Fe2Co3Ni3 (P-4m2), (001) plane strained biaxially by +2.25% by PBEsol -> ε⊥ (normal to the (001) plane) -2.775 %
CaCdGe (P-62m) by MACE-MPA-0 (machine-learned potential) -> V/N 23.4 Å³ per atom